r2SCAN+U predicts that trigonal FeAlIrO6 (P312) has a volume of 10.0 Å³ per atom.